DFT results

orthorhombic Y4GaN5 (Immm, No. 71), lattice fixed to that of Sc4GaN5 / SevenNet-0 (machine-learned potential) / lowest zone-centre optic mode frequency (negative when imaginary): 122.4 cm⁻¹
hexagonal TiNbAl (P63/mmc, No. 194) / OFR2 / average volume per atom: 16.4 A^3/atom